{"formula": "MoMgLa2O6", "sg": "P-1", "xc": "r2SCAN+U", "electrons per atom (filled shells, O 2p)": 4.9, "band centre from the valence band top (filled shells, O 2p) [eV]": -3.45}
{"formula": "YNb3Fe8", "sg": "P3m1", "xc": "DFT-r2SCAN", "electrons per atom (filled shells, Y 4d)": 2.5, "band centre from the Fermi level (filled shells, Y 4d) [eV]": -2.40, "electrons per atom (filled shells, Nb 4d)": 4.3, "band centre from the Fermi level (filled shells, Nb 4d) [eV]": -2.25, "electrons per atom (filled shells, Fe 3d)": 6.7, "band centre from the Fermi level (filled shells, Fe 3d) [eV]": -2.60}